First-principles data

According to r²SCAN-L, mercury incorporated on the gallium sublattice in Sc₂Ag₃Ga₂ (C2/m, no. 12) (1 in every 8 substituted) has a density of states within about 0.4 eV of the Fermi level of 0.570 states/eV per atom.

According to DFT (PBEsol), a neutral hafnium vacancy (next to 4 Hf and 12 Mn) in Hf₃Mn₈Al (P3m1, no. 156) (36 atoms/cell) has a density of states within about 0.4 eV of the Fermi level of 1.168 states/eV per atom and a spin polarisation near the Fermi level of 1.54 %.

According to DFT (PBEsol), a neutral nitrogen vacancy in TaWCN (P-6m2, no. 187) (32 atoms/cell) has a density of states within about 0.4 eV of the Fermi level of 0.341 states/eV per atom.

At the HSE06 hybrid DFT level, AuAg₃In₈ (Pm-3m, no. 221) shows a density of states within about 0.4 eV of the Fermi level of 0.314 states/eV per atom.